DFT results

HSE12s run on ZrNbCN (Pmm2), neutral vacant zirconium site (next to 4 C and 2 N), calculated in a cell of 32 atoms finished: DOS within ~0.4 eV of E_F = 0.240 states/eV per atom
rVV10 run on HfZr2Se3Te3 (P3m1) finished: DOS within ~0.4 eV of E_F = 0.276 states/eV per atom
PBEsol run on MnFeNi2 (P4/mmm), neutral hydrogen at an interstitial site, calculated in a cell of 32 atoms finished: DOS within ~0.4 eV of E_F = 0.991 states/eV per atom, cell spin magnetic moment = 0.000 μB, largest local spin magnetic moment μ_spin = 2.796 μB
HSE06 run on MgRh3B (Pm-3m), neutral boron-on-rhodium antisite, calculated in a cell of 35 atoms finished: DOS within ~0.4 eV of E_F = 0.477 states/eV per atom
LDA run on Ga5Al7 (C2/m), neutral Ga-on-Al antisite (next to 7 Al and 5 Ga), 36-atom cell finished: DOS within ~0.4 eV of E_F = 0.418 states/eV per atom
vdW-DF-cx run on La2Cu3Si (P63/mmc) finished: DOS within ~0.4 eV of E_F = 0.452 states/eV per atom
MS-PBEl run on TaNb2VN4 (P-6m2), W substituting for V, 1 in 4 finished: DOS within ~0.4 eV of E_F = 0.117 states/eV per atom
PBEsol run on Sr3CaAl8 (P3m1), Sn substituting for Al (site 1 of 4), 1 in 24 finished: DOS within ~0.4 eV of E_F = 0.495 states/eV per atom
HISS run on Zr5Pb3Se (P63/mcm) finished: DOS within ~0.4 eV of E_F = 0.332 states/eV per atom
r2SCAN run on Cr5Rh (P4/mmm), manganese substitutional on chromium (13-fold site), 1-in-20 replacement (remark: doubtful) finished: DOS within ~0.4 eV of E_F = 0.597 states/eV per atom, spin polarization ratio near the Fermi energy = 73.43 %, cell spin magnetic moment = 13.83 μB, largest local spin magnetic moment μ_spin = 3.770 μB
HSE12 run on Ti2NbRu6Al3 (C2/m) finished: DOS within ~0.4 eV of E_F = 0.502 states/eV per atom
rev-vdW-DF2 run on MoPt3Cu2 (P4/mmm) finished: DOS within ~0.4 eV of E_F = 0.672 states/eV per atom